Relaxed structures from a DFT study of a Si vacancy near the interface of Al2O3 on 4H-SiC(0001)

They can include metastable forms and reference structures, such as a clean host or a free molecule. Learned potentials proposed many of the starting structures, and made any amorphous part.

A periodic cell (Al50C75H4O81Si74, net moment 2 μB), relaxed in r2SCAN:
284
Lattice="11.0974 0 0 -0.4268 11.0892 0 0.2194 0.2714 24.2736" pbc="T T T"
C 8.172 0.786 0.116
C 5.573 9.628 0.142
C 10.319 3.064 0.22
C 7.304 3.737 0.21
C 4.272 4.435 0.17
C 6.474 6.645 0.197
C 3.408 7.498 0.238
C 0.417 8.191 0.209
C 0.051 0.07 0.297
C 5.167 1.515 0.313
C 8.659 8.901 0.253
C 2.581 10.46 0.275
C 2.21 2.322 0.382
C 1.28 5.22 0.373
C 9.446 5.965 0.424
Si 4.726 6.197 0.731
Si 6.477 0.26 0.789
Si 8.597 2.51 0.788
Si 5.597 3.272 0.841
Si 6.858 8.39 0.761
Si 8.988 10.665 0.85
Si 0.454 1.823 0.881
Si 7.715 5.442 0.894
Si 1.687 7 0.857
Si 3.927 9.179 0.868
Si 0.872 9.875 0.883
Si 3.49 1.05 0.98
Si 2.633 4.046 0.999
Si 10.693 4.726 1.05
Si 9.888 7.687 0.987
C 6.465 0.302 2.712
C 8.591 2.514 2.724
C 5.585 3.308 2.749
C 4.765 6.419 2.695
C 6.687 8.381 2.707
C 8.999 10.625 2.75
C 3.493 0.999 2.825
C 0.493 1.781 2.777
C 2.639 4.03 2.845
C 7.713 5.468 2.784
C 1.721 6.95 2.766
C 9.815 7.701 2.843
C 4.039 9.04 2.762
C 0.954 9.886 2.776
C 10.704 4.729 2.881
C 5.171 7.94 2.891
Si 1.767 0.528 3.415
Si 9.854 1.282 3.391
Si 6.878 2.043 3.362
Si 3.917 2.765 3.432
Si 8.978 4.232 3.432
Si 5.99 5.069 3.386
Si 3.058 5.797 3.41
Si 8.059 7.208 3.407
Si 2.253 8.635 3.41
Si 10.303 9.417 3.415
Si 7.26 10.129 3.372
Si 4.383 10.825 3.408
Si 0.91 3.506 3.459
Si 0.021 6.473 3.459
C 1.767 0.532 5.303
C 9.867 1.301 5.292
C 6.866 2.05 5.274
C 3.897 2.746 5.314
C 0.895 3.495 5.333
C 8.977 4.26 5.32
C 5.97 5.058 5.291
C 2.998 5.708 5.304
C 0.02 6.474 5.336
C 8.061 7.245 5.305
C 2.266 8.643 5.303
C 10.317 9.428 5.302
C 7.325 10.192 5.272
C 4.357 10.833 5.295
Si 6.461 0.312 5.914
Si 3.485 0.996 5.92
Si 0.48 1.767 5.932
Si 8.57 2.526 5.926
Si 5.589 3.291 5.92
Si 2.607 3.981 5.935
Si 10.701 4.737 5.945
Si 7.687 5.508 5.933
Si 1.746 6.95 5.947
Si 9.823 7.719 5.929
Si 0.953 9.888 5.926
Si 9.028 10.662 5.915
Si 4.652 6.256 5.987
Si 6.805 8.531 5.978
Si 4.053 9.04 5.964
C 6.451 0.291 7.805
C 3.475 1.024 7.805
C 0.484 1.765 7.816
C 8.571 2.517 7.816
C 5.609 3.269 7.809
C 2.616 3.989 7.823
C 10.713 4.73 7.827
C 7.725 5.49 7.815
C 1.76 6.94 7.835
C 9.856 7.703 7.807
C 0.924 9.888 7.812
C 9.013 10.653 7.804
C 4.738 6.21 7.866
C 6.872 8.44 7.857
C 3.916 9.147 7.852
Si 8.146 0.786 8.442
Si 5.183 1.534 8.428
Si 2.197 2.26 8.444
Si 10.286 2.994 8.438
Si 9.434 5.983 8.45
Si 10.733 11.121 8.432
Si 7.31 3.776 8.46
Si 4.323 4.481 8.461
Si 1.329 5.213 8.463
Si 6.454 6.706 8.483
Si 3.462 7.438 8.492
Si 0.474 8.166 8.454
Si 8.583 8.93 8.457
Si 5.603 9.664 8.499
Si 2.625 10.393 8.451
C 8.124 0.778 10.34
C 5.18 1.547 10.302
C 10.274 2.981 10.32
C 9.455 5.997 10.322
C 8.577 8.936 10.335
C 10.732 11.109 10.318
C 2.201 2.271 10.356
C 7.32 3.793 10.378
C 4.324 4.478 10.355
C 1.33 5.198 10.369
C 6.464 6.699 10.369
C 3.453 7.437 10.386
C 0.483 8.155 10.35
C 5.589 9.657 10.401
C 2.615 10.414 10.36
Si 0.478 1.754 10.904
Si 8.556 2.5 10.902
Si 5.62 3.261 10.937
Si 10.692 4.722 10.947
Si 9.002 10.654 10.917
Si 6.41 0.299 10.996
Si 3.49 1.058 10.96
Si 2.621 3.993 10.958
Si 7.788 5.535 11.048
Si 4.76 6.209 10.973
Si 1.747 6.912 10.982
Si 9.86 7.718 10.973
Si 6.877 8.421 11.021
Si 3.878 9.162 10.982
Si 0.91 9.875 10.955
H 0.507 1.708 12.379
O 10.588 4.668 12.53
H 4.727 6.173 12.465
O 6.189 0.373 12.63
O 3.628 1.15 12.638
O 8.433 2.442 12.564
O 5.603 3.192 12.608
O 2.762 4.01 12.64
O 1.823 6.865 12.648
O 9.754 7.893 12.628
O 6.918 8.282 12.62
O 3.755 9.262 12.635
O 0.89 9.681 12.601
O 9.078 10.74 12.552
O 8.018 5.689 12.682
Al 4.251 10.845 13.493
Al 3.998 2.901 13.573
Al 8.127 7.429 13.573
Al 6.903 2.353 13.749
Al 9.346 4.128 13.657
Al 2.009 8.495 13.686
Al 10.176 9.444 13.698
Al 9.571 1.06 13.754
Al 2.549 5.438 13.931
O 10.324 2.639 14.133
O 10.497 11.138 14.407
O 7.968 1.032 14.612
O 5.125 1.936 14.639
O 7.732 3.769 14.596
O 8.707 8.917 14.625
O 2.715 10.167 14.611
O 3.932 4.404 14.732
O 2.881 7.102 14.734
O 0.472 8.76 14.781
O 2.045 1.721 14.869
Al 1.108 11.093 14.875
Al 0.704 2.831 15.05
O 1.261 4.577 14.962
O 9.757 5.248 15.048
O 5.161 10.457 15.14
O 7.618 6.829 15.245
Al 7.932 5.142 15.729
Al 6.689 11.185 15.782
Al 0.13 5.514 15.979
Al 3.828 9.624 16.071
Al 8.145 8.392 16.225
Al 4.741 1.393 16.259
Al 4.441 4.415 16.418
Al 2.842 7.177 16.492
O 10.958 2.408 16.627
O 0.978 6.903 16.639
Al 0.374 8.63 16.607
O 0.592 10.702 16.614
O 6.233 4.398 16.756
O 4.533 8.011 16.826
O 6.402 1.392 16.894
O 2.315 8.899 16.858
O 7.37 10.021 16.902
O 3.478 11.132 17.033
O 4.054 2.795 17.137
O 9.703 8.468 17.152
O 8.882 5.071 17.315
O 3.253 5.549 17.27
Al 0.232 0.966 17.563
O 0.339 4.719 17.635
Al 6.851 2.96 17.689
Al 10.034 3.582 17.745
O 7.289 7.452 17.72
Al 1.919 10.465 17.855
O 8.53 2.633 18.084
Al 5.626 7.785 18.209
O 1.845 1.128 18.374
Al 1.871 5.188 18.41
Al 8.642 6.483 18.359
O 9.657 11.233 18.538
Al 3.28 2.14 18.581
O 0.577 9.079 18.61
Al 7.12 10.321 18.683
O 5.539 9.493 18.881
Al 9.897 9.083 18.975
O 10.635 2.621 19.223
O 2.378 3.578 19.205
Al 9.15 1.47 19.396
O 6.162 3.465 19.352
O 9.825 7.243 19.419
O 2.674 10.034 19.364
O 4.602 1.202 19.468
O 5.357 6.464 19.516
O 7.369 0.821 19.552
O 8.184 9.304 19.606
O 1.685 6.449 19.683
Al 4.299 10.483 19.657
O 8.134 5.509 19.762
Al 1.776 8.427 19.821
Al 6.472 5.121 19.939
Al 1.013 2.844 20.106
Al 5.924 2.051 20.447
O 3.392 8.149 20.566
Al 9.433 6.286 20.919
O 10.206 9.709 20.94
O 1.518 1.374 21.041
Al 4.414 6.903 21.059
O 9.625 1.175 21.199
O 0.673 4.184 21.182
Al 1.5 5.817 21.427
Al 8.52 9.188 21.4
O 4.515 10.343 21.42
Al 11.158 0.267 21.487
O 1.363 9.076 21.511
O 4.425 2.564 21.597
O 3.416 5.475 21.595
O 11.017 6.842 21.739
O 8.278 7.399 21.696
O 7.206 2.343 21.788
O 6.443 5.147 21.776
O 5.724 7.891 21.846
O 9.247 4.69 22.014
Al 3.024 9.341 22.014
O 7.279 10.371 21.951
Al 2.991 1.444 22.119
Al 8.267 0.951 22.376
Al 7.654 3.96 22.517
Al 6.881 6.79 22.549
Al -0.007 8.521 22.53
Al 5.761 9.616 22.458
Al 3.937 4.07 22.61
Al 10.841 4.197 22.732
O 2.756 10.958 23.019
O 0.388 0.325 23.143
O 3.484 8.021 23.082
O 9.358 9.139 23.109
O 2.612 2.813 23.179
O 1.228 5.247 23.217
H 5.36 1.788 23.492
H 9.72 6.284 23.61

A periodic cell (Al50C75H4O81Si74, charge -1, net moment 3 μB), relaxed in r2SCAN:
284
Lattice="11.0974 0 0 -0.4268 11.0892 0 0.2194 0.2714 24.2736" pbc="T T T"
C 8.21 0.756 0.131
C 4.301 4.351 0.14
C 10.344 3.044 0.219
C 7.324 3.694 0.221
C 6.526 6.6 0.205
C 3.482 7.401 0.175
C 0.485 8.16 0.222
C 8.75 8.87 0.231
C 5.686 9.56 0.158
C 0.112 0.041 0.292
C 5.185 1.436 0.312
C 2.246 2.25 0.355
C 1.32 5.179 0.385
C 9.485 5.937 0.437
Si 4.773 6.097 0.689
Si 6.51 0.212 0.798
Si 8.623 2.48 0.793
Si 5.612 3.197 0.831
Si 6.969 8.344 0.756
Si 0.483 1.799 0.874
Si 7.751 5.399 0.899
Si 1.75 6.966 0.851
Si 4.093 9.008 0.851
Si 9.039 10.642 0.867
Si 3.513 0.964 1.013
Si 2.663 3.983 0.993
Si 9.956 7.659 0.999
Si 0.931 9.837 0.957
C 2.771 10.214 1.019
Si 10.727 4.697 1.058
C 3.491 9.539 2.477
C 4.681 5.997 2.58
C 7.13 8.469 2.615
C 6.437 0.272 2.723
C 8.59 2.5 2.733
C 5.597 3.239 2.748
C 0.471 1.794 2.779
C 2.599 4.03 2.845
C 7.734 5.441 2.789
C 1.75 6.971 2.766
C 0.776 9.924 2.844
C 8.983 10.656 2.767
C 3.437 1.151 2.867
C 10.713 4.723 2.891
C 9.884 7.68 2.854
Si 1.727 0.557 3.427
Si 9.854 1.287 3.395
Si 6.879 2.002 3.364
Si 8.992 4.21 3.436
Si 6.024 4.976 3.376
Si 3.034 5.771 3.403
Si 8.16 7.162 3.412
Si 2.1 8.717 3.388
Si 7.275 10.149 3.379
Si 4.279 10.957 3.376
Si 3.895 2.821 3.452
Si 0.901 3.496 3.461
Si 0.064 6.46 3.46
Si 10.226 9.427 3.454
C 1.738 0.551 5.321
C 9.856 1.288 5.303
C 6.867 2.015 5.28
C 3.892 2.785 5.338
C 0.902 3.499 5.342
C 8.996 4.231 5.327
C 6.011 4.985 5.283
C 3.033 5.736 5.304
C 0.051 6.462 5.342
C 8.148 7.192 5.306
C 2.171 8.685 5.29
C 10.261 9.422 5.338
C 7.29 10.151 5.282
C 4.302 10.894 5.277
C 5.157 7.945 5.518
Si 6.436 0.289 5.907
Si 3.451 1.046 5.92
Si 0.464 1.775 5.945
Si 8.566 2.509 5.932
Si 5.602 3.262 5.925
Si 2.609 4.009 5.944
Si 7.715 5.473 5.929
Si 4.734 6.2 5.931
Si 1.758 6.962 5.941
Si 9.853 7.695 5.941
Si 6.884 8.435 5.926
Si 3.863 9.189 5.925
Si 0.885 9.912 5.93
Si 8.989 10.655 5.932
Si 10.711 4.731 5.95
C 6.431 0.291 7.801
C 3.454 1.043 7.812
C 0.468 1.774 7.831
C 8.561 2.514 7.826
C 5.605 3.266 7.817
C 2.606 4.003 7.833
C 10.709 4.732 7.836
C 7.725 5.481 7.816
C 4.738 6.21 7.836
C 1.753 6.95 7.831
C 9.855 7.699 7.82
C 6.871 8.434 7.83
C 3.869 9.182 7.836
C 0.896 9.902 7.822
C 8.992 10.658 7.819
Si 8.126 0.786 8.447
Si 5.166 1.537 8.43
Si 10.273 2.999 8.448
Si 10.711 11.131 8.443
Si 2.182 2.275 8.452
Si 7.302 3.774 8.467
Si 4.318 4.487 8.457
Si 1.322 5.225 8.467
Si 9.43 5.982 8.456
Si 6.451 6.705 8.467
Si 3.457 7.449 8.462
Si 0.466 8.175 8.459
Si 8.574 8.93 8.457
Si 5.585 9.66 8.466
Si 2.594 10.417 8.463
C 8.107 0.781 10.344
C 5.167 1.55 10.305
C 10.261 2.987 10.332
C 9.447 6 10.328
C 8.567 8.938 10.335
C 10.717 11.116 10.329
C 2.189 2.28 10.365
C 7.311 3.796 10.386
C 4.318 4.484 10.353
C 1.321 5.207 10.374
C 6.457 6.701 10.358
C 3.447 7.443 10.364
C 0.475 8.163 10.356
C 5.576 9.654 10.376
C 2.598 10.425 10.369
Si 0.466 1.761 10.913
Si 8.543 2.502 10.91
Si 5.61 3.263 10.941
Si 8.987 10.658 10.923
Si 6.394 0.294 10.989
Si 3.479 1.065 10.967
Si 2.614 4.002 10.96
Si 10.682 4.729 10.954
Si 7.778 5.54 11.05
Si 4.753 6.218 10.96
Si 1.744 6.92 10.979
Si 9.851 7.722 10.976
Si 6.865 8.422 11.012
Si 3.867 9.166 10.969
Si 0.897 9.883 10.963
H 0.5 1.713 12.388
O 10.58 4.68 12.537
H 4.717 6.192 12.453
O 6.174 0.35 12.62
O 3.622 1.152 12.643
O 8.42 2.442 12.57
O 5.592 3.19 12.613
O 2.761 4.018 12.642
O 1.829 6.875 12.643
O 9.745 7.899 12.631
O 6.906 8.289 12.612
O 3.748 9.256 12.623
O 0.88 9.688 12.608
O 9.065 10.743 12.557
O 8.003 5.703 12.682
Al 4.25 10.831 13.496
Al 3.982 2.891 13.582
Al 8.113 7.442 13.578
Al 9.343 4.138 13.669
Al 2.013 8.5 13.689
Al 10.174 9.445 13.709
Al 9.561 1.064 13.759
Al 6.897 2.368 13.764
Al 2.556 5.443 13.935
O 10.318 2.644 14.13
O 10.494 11.145 14.407
O 7.956 1.038 14.614
O 5.117 1.934 14.645
O 7.729 3.784 14.595
O 8.703 8.92 14.63
O 2.719 10.165 14.604
O 3.928 4.4 14.738
O 2.892 7.107 14.73
O 0.476 8.763 14.786
O 2.042 1.73 14.851
Al 1.111 11.095 14.868
Al 0.702 2.843 15.045
O 1.259 4.589 14.953
O 9.756 5.256 15.054
O 5.173 10.436 15.129
O 7.607 6.838 15.248
Al 7.914 5.152 15.741
Al 6.682 11.188 15.791
Al 0.135 5.531 15.977
Al 3.846 9.627 16.08
Al 8.145 8.403 16.241
Al 4.728 1.411 16.273
Al 4.438 4.421 16.427
Al 2.861 7.188 16.492
O 10.965 2.431 16.619
O 0.997 6.913 16.631
Al 0.388 8.638 16.622
O 0.601 10.702 16.603
O 6.23 4.401 16.749
O 4.547 8.008 16.834
O 6.389 1.394 16.888
O 2.337 8.908 16.865
O 7.385 10.034 16.905
O 3.474 11.138 17.012
O 4.054 2.807 17.16
O 9.711 8.469 17.155
O 8.87 5.093 17.314
O 3.257 5.559 17.263
Al 0.239 0.975 17.533
O 0.334 4.744 17.627
Al 6.837 2.956 17.692
Al 10.012 3.609 17.726
O 7.287 7.467 17.732
Al 1.929 10.493 17.857
O 8.518 2.632 18.021
Al 5.618 7.787 18.247
O 1.846 1.157 18.329
Al 1.871 5.217 18.405
Al 8.632 6.491 18.374
O 9.671 11.28 18.521
Al 3.275 2.152 18.615
O 0.602 9.057 18.587
Al 7.138 10.325 18.696
O 5.554 9.51 18.87
Al 9.936 9.062 18.989
O 10.568 2.714 19.223
O 2.357 3.608 19.192
Al 9.143 1.497 19.377
O 6.168 3.458 19.353
O 9.836 7.228 19.424
O 2.62 10.118 19.407
O 7.384 0.832 19.535
O 4.594 1.177 19.482
O 5.367 6.458 19.539
O 8.23 9.318 19.611
O 1.717 6.479 19.68
Al 4.29 10.415 19.727
O 8.13 5.501 19.764
Al 1.845 8.42 19.794
Al 6.465 5.112 19.961
Al 0.947 2.941 20.079
O 3.538 8.252 20.413
Al 5.905 2.041 20.455
Al 9.43 6.256 20.922
O 10.287 9.734 20.925
O 1.406 1.495 20.984
Al 4.41 6.973 21.102
O 9.611 1.192 21.171
O 0.654 4.261 21.171
Al 1.495 5.872 21.441
Al 8.597 9.186 21.406
Al 11.165 0.324 21.48
O 4.398 2.639 21.531
O 1.44 8.788 21.512
O 4.63 10.34 21.46
O 3.406 5.536 21.618
O 8.306 7.397 21.692
O 7.189 2.311 21.803
O 6.464 5.126 21.791
O 10.971 6.785 21.771
O 5.784 7.871 21.856
Al 2.932 1.507 21.993
O 9.232 4.662 22.024
Al 3.006 9.461 22.048
O 7.356 10.346 21.977
Al 8.296 0.938 22.381
Al 7.649 3.924 22.529
Al 5.831 9.581 22.471
Al 3.917 4.079 22.587
Al 6.926 6.762 22.551
Al 0.045 8.457 22.55
O 2.531 11.039 22.628
Al 10.845 4.223 22.736
O 3.56 8.037 23.023
O 9.445 9.087 23.102
O 0.225 0.353 23.153
O 2.598 2.82 23.161
O 1.242 5.256 23.229
H 5.328 1.696 23.493
H 9.749 6.272 23.623

A periodic cell (Al50C75H4O81Si74, charge -2), relaxed in r2SCAN:
284
Lattice="11.0974 0 0 -0.4268 11.0892 0 0.2194 0.2714 24.2736" pbc="T T T"
C 8.211 0.755 0.132
C 4.307 4.355 0.145
C 10.346 3.044 0.221
C 7.327 3.692 0.223
C 6.533 6.597 0.203
C 3.487 7.398 0.177
C 0.489 8.155 0.232
C 8.752 8.865 0.228
C 5.688 9.56 0.161
C 0.109 0.042 0.292
C 5.186 1.439 0.311
C 2.247 2.254 0.36
C 1.324 5.179 0.389
C 9.489 5.934 0.438
Si 4.785 6.105 0.725
Si 6.51 0.21 0.803
Si 8.624 2.478 0.798
Si 5.614 3.199 0.839
Si 6.966 8.336 0.785
Si 0.484 1.798 0.879
Si 7.754 5.398 0.906
Si 1.757 6.965 0.861
Si 4.097 9.007 0.86
Si 9.037 10.636 0.871
Si 3.513 0.966 1.016
Si 2.67 3.986 1.002
Si 9.954 7.657 1.007
Si 0.931 9.84 0.961
C 2.766 10.22 1.02
Si 10.731 4.696 1.063
C 3.471 9.558 2.456
C 4.705 6.033 2.599
C 7.096 8.446 2.624
C 6.439 0.268 2.722
C 8.594 2.497 2.734
C 0.472 1.795 2.781
C 5.603 3.24 2.75
C 2.603 4.036 2.85
C 7.74 5.436 2.79
C 1.759 6.969 2.769
C 0.773 9.923 2.845
C 8.979 10.653 2.768
C 3.439 1.154 2.868
C 10.717 4.72 2.893
C 9.885 7.674 2.857
Si 1.729 0.556 3.426
Si 9.854 1.281 3.395
Si 6.881 1.998 3.364
Si 8.993 4.21 3.436
Si 6.018 5.001 3.376
Si 3.069 5.782 3.404
Si 8.136 7.17 3.409
Si 2.105 8.717 3.388
Si 7.266 10.114 3.373
Si 4.28 10.952 3.375
Si 3.9 2.825 3.453
Si 0.908 3.497 3.462
Si 0.069 6.459 3.462
Si 10.222 9.423 3.453
C 1.74 0.548 5.321
C 9.857 1.283 5.304
C 6.869 2.013 5.28
C 3.894 2.783 5.338
C 0.905 3.497 5.343
C 8.999 4.228 5.327
C 6.011 4.985 5.284
C 3.039 5.734 5.305
C 0.052 6.46 5.343
C 8.146 7.191 5.305
C 2.174 8.684 5.289
C 10.262 9.42 5.338
C 7.29 10.142 5.28
C 4.302 10.89 5.275
C 5.156 7.939 5.422
Si 6.437 0.28 5.898
Si 3.457 1.039 5.915
Si 0.466 1.772 5.941
Si 8.567 2.505 5.927
Si 5.604 3.267 5.92
Si 2.616 4.013 5.941
Si 10.713 4.73 5.946
Si 7.714 5.474 5.921
Si 4.748 6.243 5.908
Si 1.765 6.96 5.933
Si 9.846 7.692 5.936
Si 6.839 8.418 5.902
Si 3.897 9.154 5.895
Si 0.89 9.906 5.926
Si 8.983 10.645 5.927
C 6.432 0.287 7.798
C 3.456 1.041 7.811
C 0.47 1.772 7.83
C 8.563 2.511 7.825
C 5.606 3.263 7.817
C 2.608 4 7.833
C 10.71 4.73 7.836
C 7.727 5.479 7.814
C 4.74 6.205 7.833
C 1.755 6.948 7.829
C 9.857 7.697 7.82
C 6.875 8.431 7.826
C 3.869 9.18 7.829
C 0.897 9.9 7.821
C 8.992 10.655 7.818
Si 8.125 0.781 8.441
Si 5.168 1.533 8.424
Si 2.185 2.273 8.446
Si 10.274 2.997 8.443
Si 4.321 4.49 8.449
Si 8.568 8.925 8.45
Si 10.711 11.126 8.437
Si 7.303 3.772 8.46
Si 1.325 5.224 8.46
Si 9.43 5.98 8.45
Si 6.449 6.705 8.459
Si 3.464 7.448 8.451
Si 0.468 8.172 8.452
Si 5.585 9.65 8.455
Si 2.6 10.409 8.454
C 8.107 0.778 10.343
C 5.168 1.547 10.303
C 10.262 2.985 10.33
C 9.449 5.998 10.327
C 8.569 8.935 10.335
C 10.717 11.115 10.327
C 2.189 2.278 10.364
C 7.313 3.793 10.384
C 4.32 4.48 10.352
C 1.323 5.205 10.372
C 6.46 6.697 10.359
C 3.449 7.44 10.361
C 0.477 8.161 10.355
C 5.577 9.65 10.377
C 2.598 10.424 10.368
Si 0.467 1.759 10.908
Si 8.543 2.499 10.903
Si 5.611 3.261 10.934
Si 10.685 4.727 10.949
Si 8.987 10.654 10.917
Si 6.394 0.29 10.985
Si 3.479 1.062 10.962
Si 2.616 4 10.954
Si 7.78 5.536 11.045
Si 4.754 6.215 10.954
Si 1.747 6.919 10.973
Si 9.852 7.72 10.971
Si 6.867 8.418 11.008
Si 3.867 9.163 10.963
Si 0.898 9.883 10.957
H 0.498 1.711 12.384
H 4.714 6.187 12.449
O 10.586 4.677 12.535
O 6.173 0.348 12.619
O 3.623 1.153 12.643
O 8.42 2.439 12.568
O 5.596 3.19 12.611
O 2.762 4.017 12.64
O 1.83 6.874 12.642
O 9.747 7.897 12.63
O 6.909 8.283 12.611
O 3.741 9.253 12.622
O 0.878 9.691 12.607
O 9.065 10.742 12.555
O 8.013 5.692 12.683
Al 4.246 10.83 13.489
Al 3.989 2.896 13.573
Al 8.118 7.439 13.573
Al 9.338 4.145 13.658
Al 2.017 8.504 13.68
Al 10.171 9.448 13.701
Al 9.557 1.067 13.751
Al 6.897 2.368 13.758
Al 2.554 5.446 13.926
O 10.312 2.648 14.129
O 10.486 11.147 14.408
O 7.955 1.039 14.613
O 5.116 1.941 14.646
O 7.726 3.784 14.596
O 8.704 8.918 14.629
O 2.719 10.167 14.602
O 3.927 4.403 14.736
O 2.892 7.109 14.729
O 0.477 8.773 14.784
O 2.033 1.724 14.855
Al 1.104 11.089 14.864
Al 0.697 2.843 15.039
O 1.259 4.589 14.95
O 9.755 5.258 15.05
O 5.17 10.439 15.127
O 7.606 6.838 15.245
Al 7.916 5.153 15.739
Al 6.678 11.192 15.79
Al 0.134 5.531 15.973
Al 3.843 9.629 16.078
Al 8.142 8.404 16.239
Al 4.724 1.414 16.271
Al 4.434 4.422 16.425
Al 2.857 7.19 16.49
O 10.961 2.437 16.616
O 0.992 6.916 16.624
Al 0.382 8.642 16.62
O 0.595 10.702 16.602
O 6.225 4.402 16.75
O 4.543 8.009 16.837
O 6.385 1.398 16.888
O 2.334 8.91 16.86
O 7.379 10.035 16.902
O 3.47 11.14 17.009
O 4.05 2.809 17.161
O 9.707 8.47 17.156
O 8.873 5.102 17.312
O 3.252 5.56 17.262
Al 0.235 0.98 17.529
O 0.334 4.748 17.626
Al 6.83 2.959 17.698
Al 10.011 3.615 17.725
O 7.279 7.467 17.729
Al 1.926 10.492 17.855
O 8.514 2.643 18.023
O 1.844 1.157 18.325
Al 5.612 7.788 18.255
Al 1.87 5.218 18.409
Al 8.629 6.5 18.375
O 9.66 11.287 18.508
Al 3.272 2.151 18.617
O 0.602 9.058 18.584
Al 7.135 10.325 18.695
O 5.547 9.514 18.869
Al 9.935 9.074 18.998
O 10.569 2.715 19.217
O 2.352 3.609 19.191
Al 9.139 1.5 19.376
O 6.161 3.465 19.356
O 9.837 7.231 19.424
O 2.623 10.115 19.401
O 7.384 0.834 19.526
O 4.592 1.179 19.482
O 5.36 6.468 19.551
O 8.22 9.312 19.606
O 1.715 6.48 19.682
Al 4.289 10.418 19.735
O 8.125 5.506 19.76
Al 1.838 8.424 19.802
Al 6.459 5.123 19.968
Al 0.943 2.943 20.082
O 3.529 8.254 20.429
Al 5.896 2.051 20.464
Al 9.43 6.256 20.924
O 10.276 9.757 20.888
O 1.406 1.497 20.978
Al 4.402 6.986 21.142
O 9.611 1.203 21.168
O 0.65 4.261 21.173
Al 1.498 5.865 21.446
Al 8.604 9.188 21.406
Al 11.162 0.326 21.48
O 4.394 2.643 21.53
O 1.426 8.8 21.517
O 4.637 10.338 21.463
O 3.404 5.529 21.617
O 8.308 7.399 21.688
O 7.188 2.314 21.8
O 6.465 5.131 21.793
O 10.976 6.782 21.77
O 5.793 7.88 21.859
Al 2.927 1.512 21.997
O 9.231 4.664 22.019
O 7.364 10.352 21.971
Al 3.006 9.455 22.055
Al 8.3 0.944 22.387
Al 7.648 3.927 22.535
Al 5.843 9.588 22.48
Al 3.919 4.081 22.6
Al 6.931 6.768 22.56
Al 0.057 8.435 22.581
O 2.531 11.038 22.609
Al 10.843 4.227 22.744
O 3.558 8.009 23.012
O 9.462 9.09 23.09
O 0.228 0.366 23.15
O 2.597 2.824 23.161
O 1.243 5.258 23.23
H 5.332 1.701 23.493
H 9.748 6.269 23.624
